First-principles data

We ran PBE0@PBE on CdSnO₂ (P2₁/m, no. 11) and found that its calculated minimum vertical band gap is 2.345 eV.
We ran hybrid DFT (HSE06) on SnPtS₄ (P3̄m1, no. 164) (+2% biaxial (0001) strain at constant perpendicular cell length) and found that its calculated minimum vertical band gap is 1.938 eV.